Computed values

Formula & Space group & System & Method & Result \\
\hline
Ge3Si5 & Pm & - & PBE & average volume per atom 21.5 Å3/atom \\
ordered Ge$_{0.75}$Si$_{0.25}$O$_{2}$ & P2 & +4.5% [001]/[010] shear strain & HSE06@PBE & computed E$_{g}$ (direct) 3.885 eV \\
LiAg7 & Fm-3m & on the lattice of LiPd7 & GFN1-xTB (tight binding) & K$_{0}$ 247 GPa \\
RbBiO$_{2}$ & R-3m & - & PBEsol & E$_{f}$ -1.29 eV/atom \\